Computed values

Compound	System	Theory	Remark	Transition level above valence band of 4H-SiC (+1/0) [eV]
interstitial C near the interface of SiO2 on 4H-SiC(11-20)	0.9 Å into the 4H-SiC from interface 1, bonded to 1 C + 2 Si at charge +2, bonded to 1 C + 3 Si at charge -2	HISS	one site in one model; a lower state of another sort isn't counted; the defect moves or rebonds away from this site; the same calculation in HSE06 missed its lab check	0.98